Within perturbation theory (r2SCAN), hexagonal La2O2S (P-3m1) is found to have an electronic relative permittivity εel provided to AMSET of 4.9.
Within perturbation theory (r2SCAN), SrSn3Se4 (Pm, no. 6) is found to have an electronic relative permittivity εel provided to AMSET of 13.3.
Sr3Ga2P4 (C2/c) was studied in perturbation theory (r2SCAN), where its electronic relative permittivity εel provided to AMSET equals 8.2.
Within perturbation theory (r2SCAN), KAuSe2 (P4/mbm, no. 127) is found to have an electronic relative permittivity εel provided to AMSET of 7.4.